Simulation summary

Q: What does PBEsol+DMFT give for Co2 Cu2 Ni1 (C2/m, No. 12)?
A: The largest paramagnetic-state d-shell local moment at long times is 1.007 μ_B, the maximum instantaneous local moment of a d shell is 1.643 μ_B and the quasiparticle mass renormalisation is 2.628.

Task: estimate the PBEsol+SOC result for NpN (Fm-3m).
Answer: net magnetization 1.11 μB per atom
As measured, it has a saturation moment per atom of 0.7 μB (NaCl type, extrapolated to 0 K).

Q: What does PBEsol give for CaZrN2 (P4/nmm)?
A: The median energy of optical transitions is 5.186 eV.

Q: What does r2SCAN give for Ag1 Cd2 In1 S4 (I$\bar{4}$2m, No. 121)?
A: The direction-averaged hole mass m$_h$ (harmonic mean) is 0.389 m_e, the G$_{Hill}$ is 15.92 GPa, the aggregate Young's modulus Y (VRH) is 43.87 GPa, the c$_{11}$ is 71.96 GPa and the c$_{12}$ is 54.43 GPa.

Task: estimate the SevenNet-l3i5 (machine-learned potential) result for SrZn2PbTe4 (P2/m) (remark: without LO-TO splitting).
Answer: highest Γ-point phonon frequency 221 cm-1

Q: What does PBEsol give for Cs2N3I (P4/mbm) (remark: without LO-TO splitting)?
A: The highest Γ-point phonon frequency is 2155 cm-1.

Q: What does r2SCAN give for Fe1 O1 (P6$_3$mc, No. 186) (using the CoO cell parameters)?
A: The net magnetization is 2.00 μB per atom.

Q: What does HISS give for Zr6CSb (R-3)?
A: The atomic volume is 20.8 Å³/atom.